Calculations on YPo in Fm-3m with PET-MAD-S 1.6 (machine-learned potential) yield an energy of formation of -1.1 eV/atom.
Calculations on the (100) surface of In4GaAs2Sb3 in Imm2 (8.9 Å film) with SCAN+rVV10 (remark: doubtful: it includes the strain energy of another functional's geometry) yield a surface energy of 0.5 J/m2.
Calculations on the TiW3 (010) surface in Immm (d_slab = 8.9 Å) with DFT-r2SCAN yield a density of states within about 0.2 eV of the Fermi level of 0.915 states/eV per atom.
With MACE-MPA-0 (machine-learned potential), we obtain for Ta2Nb2Ru in C2/m an energy of mixing from Nb4Ru and Ta4Ru in the R-3m structure of -48.60 meV/atom.